Simulation summary

r2SCAN+rVV10 run on Re2Se3S (space group Imm2) finished: mass density = 9.20 g/cc, energy relative to the most stable decomposition products = 35 meV/atom, cohesive energy of the solid = 5.02 eV atom⁻¹
r2SCAN run on MgNb2S4 (space group Pm, no. 6) finished: mass density = 4.44 g/cc, energy relative to the most stable decomposition products = 7 meV/atom, cohesive energy of the solid = 5.21 eV atom⁻¹
r2SCAN run on ordered Rb0.5Na0.5BeP (space group P-3m1, no. 164) finished: mass density = 2.65 g/cc, energy relative to the most stable decomposition products = 46 meV/atom, cohesive energy of the solid = 3.24 eV atom⁻¹
PBEsol run on In2MgTe3 (space group Immm, no. 71) finished: mass density = 6.25 g/cc, DOS at the Fermi level = 0.30 per eV per atom